First-principles data

With PET-OMat-S (machine-learned potential), we obtain for Co1 Ge1 Ni1 Si1 [Pmn21] a Voigt–Reuss–Hill shear modulus of 66.49 GPa and a VRH Young's modulus of 175.4 GPa.

Calculations on Co2 Mo2 Ni1 [I4/mmm] with PET-OMat-S (machine-learned potential) yield a Voigt–Reuss–Hill shear modulus of 60.14 GPa, a VRH Young's modulus of 165.5 GPa, an elastic stiffness coefficient c11 of 367.6 GPa, an elastic stiffness coefficient c12 of 126.9 GPa, an elastic stiffness coefficient c13 of 179.3 GPa and an elastic stiffness coefficient c33 of 296.9 GPa.

With SevenNet-0 (machine-learned potential), we obtain for Mn3 Ni1 Te4 [P2/m] a Voigt–Reuss–Hill shear modulus of 21.92 GPa and a VRH Young's modulus of 57.70 GPa.

Calculations on ordered InSb0.5As0.5 [P-4m2] with PBE (remark: doubtful: the k-mesh, or the interpolation on it, may be too coarse) yield a Voigt–Reuss–Hill shear modulus of 18.22 GPa, a VRH Young's modulus of 47.76 GPa, a Poisson's ratio ν_H in the Hill approximation of 0.310, a longitudinal sound speed in the polycrystalline material of 3.516 km s⁻¹, a transverse wave speed c_T in a polycrystalline solid of 1.843 km s⁻¹ and a Debye temperature Θ_D from the average sound velocity of 191.4 K.